DFT results

| Crystal | Space group | Method | Result |
|---|---|---|---|
| La2Ir2Ga3 | C2/m, monoclinic | r2SCAN | ρλ figure of merit along the worst transport axis 24.2 ×10⁻¹⁶ Ω m² |
| UPdGa | P-62m | r2SCAN | formation energy -0.5 eV atom⁻¹ |